DFT results

| Formula | Case | Method | Remark | Computed electronic band gap (counting any defect levels) [eV] |
|---|---|---|---|---|
| P42/nmc-phase Hf0.5Zr0.5O2 whose cation sites are 3.12% Ba and whose O sites are 1.56% vacant, the vacancies compensating the dopant | clamped to the polar phase's (111) plane at 0% biaxial strain, in its own lowest orientation, one quasi-random Zr16Hf15BaO63 cell | HSE06 on r2SCAN+rVV10 geometries | not checked against measurements; the tetragonal cell is distorted, and is tetragonal only on average | 5.6 |